We ran r²SCAN with independent particles and HSE06's gap, where absorption reaches 1 per μm on pyrochlore Y2Ti2O7 (gap: HSE06, wavelength: 589, thickness: 500) and found that its E(α = 1 μm⁻¹) is 4.52 eV. When CsTlO (C2/m) (gap: HSE06, wavelength: 589, thickness: 500) is calculated with r²SCAN with independent particles and HSE06's gap, where absorption reaches 1 per μm (remark: by direct transitions alone, 0.42 eV above the indirect gap), the E(α = 1 μm⁻¹) is 2.61 eV. We ran r²SCAN+rVV10 with independent particles and HSE06's gap, where absorption reaches 1 per μm on MgCd3Se4 (P-43m) (gap: HSE06, wavelength: 589, thickness: 500) and found that its E(α = 1 μm⁻¹) is 2.06 eV. We ran r²SCAN+rVV10 with independent particles and HSE06's gap, where absorption reaches 1 per μm on Cd3TeS2 (Fdd2) (gap: HSE06, wavelength: 589, thickness: 500) and found that its E(α = 1 μm⁻¹) is 1.77 eV. When Mg3NiO4 (Pm-3m) (gap: HSE06, wavelength: 589, thickness: 500) is calculated with r²SCAN+U with independent particles and HSE06's gap, where absorption reaches 1 per μm (remark: by direct transitions alone, 0.40 eV above the indirect gap), the E(α = 1 μm⁻¹) is 5.48 eV. We ran r²SCAN with independent particles and HSE06's gap, where absorption reaches 1 per μm on Mg4CdTe5 (I-4) (gap: HSE06, wavelength: 589, thickness: 500) and found that its E(α = 1 μm⁻¹) is 2.98 eV. We ran r²SCAN with independent particles and HSE06's gap, where absorption reaches 1 per μm on CdInAlO4 (Cmcm) (gap: HSE06, wavelength: 589, thickness: 500) (remark: by direct transitions alone, 0.52 eV above the indirect gap) and found that its E(α = 1 μm⁻¹) is 3.37 eV. We ran r²SCAN with independent particles and HSE06's gap, where absorption reaches 1 per μm on CuHg2AlS4 (I-4) (gap: HSE06, wavelength: 589, thickness: 500) and found that its E(α = 1 μm⁻¹) is 1.36 eV.